Simulation summary

trigonal WRu3N4 (No. 164) by r²SCAN → density of states within about 0.2 eV of the Fermi level 0.930 states/eV per atom
fluorite-type CoSi2 (Fm-3m), at 6 GPa by PBE → density of states within about 0.2 eV of the Fermi level 0.340 states/eV per atom, mean Fermi velocity 7.513 10⁵ m/s
MoGa4 (Immm) by PBEsol (remark: doubtful) → density of states within about 0.2 eV of the Fermi level 0.247 states/eV per atom
TiNbN2 (Pmm2) by rev-vdW-DF2 → density of states within about 0.2 eV of the Fermi level 0.610 states/eV per atom, mean Fermi velocity 2.843 10⁵ m/s
hexagonal Li2CuNbO4 (No. 187) by PBE → density of states within about 0.2 eV of the Fermi level 0.274 states/eV per atom
SnGeSi3 (R3m), +2% biaxial strain in the (0001) plane by PBEsol → density of states within about 0.2 eV of the Fermi level 0.059 states/eV per atom, energy relative to the unstrained cell 8.660 meV/atom, mean in-plane stress, positive in tension 3.013 GPa
orthorhombic TaMo6 (No. 69), +3% axial strain in the [010] direction by PBE → density of states within about 0.2 eV of the Fermi level 0.565 states/eV per atom, uniaxial stress, positive in tension 7.656 GPa
Fe2S3 (R-3c), -1.5% uniaxial strain along [0001] by PBEsol (remark: doubtful) → density of states within about 0.2 eV of the Fermi level 0.320 states/eV per atom